Calculated properties

* amorphous ternary oxide containing indium and gallium in a mole ratio of 2 to 1, In atom (bonded to 6 O; to 7 O without the defect; 2.65 Å from the defect) at interstitial H (charge -1; as a hydroxyl; nearest metals Ga at 2.4 Å, In at 2.6 Å, In at 2.6 Å, Ga at 2.8 Å and In at 2.9 Å): r²SCAN (remark: not checked against measurements; a learned potential made the glass; metals trap two of the electrons, and in HSE06 such forms are almost never as stable as charge +1; without the cell's charged background, about 0.2 eV higher per unit of positive charge; with the core hole its sign may differ) In 1s XPS binding energy shift (initial-state approximation) referenced to the mean of all In sites in the defect-free film 0.29 eV, initial-state ΔBE(In 1s) vs. the same atom without the defect 0.27 eV